Simulation summary

When GeSnSi4N8 in P1 is calculated with GGA-PBEsol (remark: doubtful), the formation energy is -0.7 eV per atom. We ran SCAN on 4H-germanium in P6₃/mmc, #194 (+0.75% biaxial strain parallel to (0001)) and found that its theoretical band gap is 0.0 eV. When FeRu in Pm3̄m, #221 (+2% biaxial strain parallel to (001)) is calculated with CHGNet 0.3.0 (machine-learned potential), the strain energy Es is -1.491 meV atom⁻¹ and the average in-plane stress (σxx + σyy)/2 (tensile > 0) is -0.735 GPa. We ran SevenNet-l3i5 (machine-learned potential) on W₃Ge₂Si₄ in Fmm2, #42 (uniaxially strained by +2.4% along [010], zero transverse strain) and found that its strain energy Es is 8.967 meV atom⁻¹ and its uniaxial tensile stress (negative in compression) is 8.106 GPa. When an atomically thin sheet of Mo₂SSe₃ (uniaxial strain εxx = +0.8%, x ∥ shortest lattice vector) is calculated with HSE06@PBE, the theoretical smallest valence-to-conduction band gap at the same k-point is 2.092 eV. We ran r²SCAN on α-rhombohedral boron and found that its theoretical smallest valence-to-conduction band gap at the same k-point is 2.034 eV. In experiments on B (amorphous), the smallest direct gap is 2.08 eV (298 K, onset of direct absorption, tentative assignment, 0.37 um film, optical absorption). We ran GGA-PBE on In4PAs3 in Cm and found that its average volume per atom is 29 Å^3/atom. We ran GGA-PBEsol on CrCdSTe in P3m1 (-0.5% uniaxial strain along [1-100]) and found that its unit-cell edge length a is 3.798 Å, its unit cell dimension c is 6.717 Å, its density ρ is 6.391 g cm⁻³, its mean nearest-neighbour distance is 2.628 Å, its shortest center-to-vertex distance in the Te coordination polyhedron is 2.723 Å and its longest Te–neighbour distance in the first coordination sphere is 3.072 Å. We ran LAK on an atomically thin sheet of Bi₅SbS₉ (ε_biax = +3% in plane) and found that its CBM depth below vacuum is 5.4 eV. When Cd₂Zn₃SeTe₄ in R3m, #160 (under 2 GPa pressure) is calculated with r²SCAN, the average volume per atom is 29 Å^3/atom. We ran PBE0 on YSc₄AlN₆ in P4mm, #99 and found that its theoretical smallest valence-to-conduction band gap at the same k-point is 1.357 eV. We ran LDA on an atomically thin sheet of MoSSe (remark: doubtful) and found that its CBM depth below vacuum is 4.5 eV. When Al4AsSb3 in R3m is calculated with GGA-PBEsol (remark: without LO-TO splitting), the top zone-centre optical mode is 353 cm-1. We ran HSE on In₄GaP₂As₃ in Imm2, #44 (+3% (100) biaxial strain, out-of-plane dimension fixed) (remark: doubtful: the step to a band edge, which was taken from another method's bands, may not hold here) and found that its theoretical band gap is 0.0 eV. We ran r²SCAN on TlSe-type thallium indium disulfide and found that its formation energy is -0.7 eV per atom. When HfMoO4 in Pc is calculated with WC (remark: doubtful: it includes the strain energy of another functional's geometry), the formation energy is -2.6 eV per atom.